Simulation summary

formula, symmetry, case, theory, specific surface energy [J/m2]
strontium thioaluminate, Cccm, "(023) slab, AlS-terminated, with S beneath", r²SCAN, 0.6
BiCuSe2, Pnma, "(100) slab, Se-terminated, with Se and Bi beneath", r2SCAN+rVV10, 0.5